compound & space group & system & expt. & method & remark & result \\
\hline
SnZr2GeSbTe & P4mm & - & - & r2SCAN & - & modulus of rigidity (G) 65 GPa; Young's modulus of elasticity 159 GPa \\
Ga11Bi12BO48 & Cmm2 & spin-unpolarized & - & HSE06 & - & V/N 11.5 Å³ per atom \\
Hf6K2N3S6 & P-31m & - & - & r2SCAN & - & V/N 18.7 Å³ per atom \\
Zr2CaO5 & Cmcm & - & - & HSE06 & - & theoretical band gap Eg 6.02 eV \\
Ba5O9 (100) & C2/m & - & - & r2SCAN & - & surface energy γ 0.56 J m⁻² \\
AsPO5 (011) & C2/c & - & - & r2SCAN+rVV10 & - & surface energy γ 1.09 J m⁻² \\
GaBe2CuTe4 & I-4 & - & - & r2SCAN & - & V/N 24.9 Å³ per atom \\
GeSi3H2Cl2 & Pm & - & - & r2SCAN & - & D_calc 2.18 g/cm^3; decomposition energy (negative if stable) 96 meV/atom; cohesive energy per atom 3.50 eV/atom \\
GaCoLa & C2/m & - & - & r2SCAN & - & B0 60 GPa \\
Al4AgBaSi2 (0001) & R-3m & - & - & r2SCAN & - & surface energy γ 0.88 J m⁻² \\
Mg23SnMo8N32 & Cm & - & - & r2SCANh & - & bandgap calculated with spin–orbit coupling (SOC) 2.02 eV; D_calc 3.82 g/cm^3; decomposition energy (negative if stable) 37 meV/atom \\
La3KGeTe3 & I4132 & - & - & r2SCAN+rVV10 & - & D_calc 5.43 g/cm^3; decomposition energy (negative if stable) 28 meV/atom; cohesive energy per atom 4.74 eV/atom \\
Tl2Zr3C2 & R-3m & - & - & a learned potential, on slabs that it relaxed and DFT didn't & - & ⟨γ⟩_Wulff (MLIP-relaxed slabs, not DFT-relaxed) 1.34 J m⁻²; relative area of the predominant {hkl} family on the equilibrium crystal shape (ECS), from MLIP-optimized slabs without DFT reoptimization 42 %; Wulff shape flatness (MLIP-relaxed slabs, no DFT relaxation) 1.72; equilibrium crystal shape (ECS) elongation from MLFF-relaxed slabs without DFT relaxation 1; ECS sphericity from MLFF-relaxed slabs without DFT relaxation 0.84 \\
LiSi6N4 & Cc & - & - & r2SCAN & - & modulus of rigidity (G) 93 GPa; Young's modulus of elasticity 225 GPa \\
Bi2Na6O (100) & C2/m & - & - & r2SCAN+rVV10 & - & ionization potential (IP) 3.25 eV \\
MoSi2-type FeAl2 & I4/mmm & - & - & HSE06 & - & theoretical band gap Eg 0.00 eV \\
RuScBa2AsO3 & P4/nmm & - & - & r2SCAN+rVV10 & - & modulus of rigidity (G) 53 GPa; Young's modulus of elasticity 135 GPa \\
L12 yttrium trialuminide & Pm-3m & - & - & LDA & - & modulus of rigidity (G) 70 GPa; Young's modulus of elasticity 166 GPa \\
pyrochlore yttrium pyrogermanate & - & - & - & r2SCAN, without spin-orbit coupling, over all directions & - & electron band mass 0.35 m0 \\
B2SeS & P3m1 & - & - & optB86b-vdW & - & formation energy -0.28 eV/atom \\
alpha-SnO & P4/nmm & (001) surface & - & r2SCAN+rVV10 & - & surface energy γ 0.27 J m⁻² \\
Ce6SiO12 & R-3 & - & - & r2SCAN & - & weighted surface energy of the Wulff shape 0.62 J m⁻²; relative area of the most exposed facet family in the Wulff construction 61 %; Wulff shape flatness 1; elongation of the Wulff shape 1.38; sphericity Ψ of the equilibrium particle shape 0.88; formation energy at a particle size of 5 nm -3.467 eV/atom \\
KV2Mo2O8(AsO4) & P1 & - & - & r2SCAN+rVV10 & - & modulus of rigidity (G) 29 GPa; Young's modulus of elasticity 67 GPa \\
Ni2NbTe3 & P21/m & - & - & r2SCAN+rVV10 & - & V/N 22.8 Å³ per atom \\
ReMoO6 & Fm-3m & - & - & r2SCAN & - & total magnetic moment per atom 0.00 μ_B/atom \\
wurtzite-derived WZn3N4 & - & - & - & the study of doping limits (r2SCAN+rVV10, against HSE06's band edges) & - & p-type dopability limit above the valence band edge 0.86 eV; depth of the n-type pinning level below the bottom of the conduction band 0.45 eV \\
CuRh7Ge8 (021) & Pm & - & - & r2SCAN & on the second side of (021), with the saddle 0.05 eV below the gas & DFT-r2SCAN reaction barrier for H2 dissociation starting from the free molecule and clean surface 0 eV \\
TiMn2O6 & P42/mnm & - & - & r2SCAN & - & D_calc 4.88 g/cm^3; decomposition energy (negative if stable) 18 meV/atom; cohesive energy per atom 5.56 eV/atom \\
chalcopyrite silver thiogallate (110) & I-42d & - & - & r2SCAN & on (110), next to Ga and S & DFT-r2SCAN reaction barrier for H2 dissociation starting from the free molecule and clean surface 1.08 eV; r2SCAN activation energy for dissociation of adsorbed H2 1.13 eV; TS energy for H2 bond scission calculated with the r2SCAN meta-GGA 1.08 eV; EFS(H2 dissociation, adjacent fragments, r²SCAN) -0.15 eV \\
GeSi19C20 & Pm & - & - & HSE06 & - & bandgap calculated with spin–orbit coupling (SOC) 3.11 eV \\
indium monoselenide (InSe) & Pnnm & - & InSe (γ, R3m): band gap 1.25 eV (single crystal, 298 K, PL peak energy, exfoliated multilayer flake about 20 nm thick, photoluminescence) & HSE06 & - & theoretical band gap Eg 1.17 eV \\
Al3AgAs2S2 & Pmc21 & - & - & a search for surface states (r2SCAN) & - & theoretical portion of the bandgap spanned by surface states 0.00 eV; theoretical extent of occupied surface states into the band gap 0.00 eV; theoretical band gap narrowing due to unoccupied surface states 0.00 eV \\